Simulation summary

At the r2SCAN molecular dynamics level, the recoil ejection of HfF from the surface of rearranged form of amorphous HfO2 with F, then modified (O replaced by 2 F: 0.8 per nm²) (kick along the outward normal to the group HfF as a whole, which has 2 Hf-O and 5 Hf-F bonds to the surface and whose Hf lies 1.77 Å below the highest atom, 1.19 nm² cell at 0 K, one trajectory after a recoil of 16.41 eV, the departing fragment being the kicked atoms with any ligands that hung on them, less any that have broken away) (remark: may be off, as the trajectory didn't conserve energy well; a learned potential made the glass) shows an E⊥ of the departing fragment at 14.38 fs of 14.72 eV, an E⊥ of the departing fragment at 26.65 fs of 12.05 eV, an E⊥ of the departing fragment at 42.41 fs of 8.68 eV, an E⊥ of the departing fragment at 62.38 fs of 6.05 eV, an E⊥ of the departing fragment at 84.28 fs of 4.05 eV and an E⊥ of the departing fragment at 110.31 fs of 3.59 eV.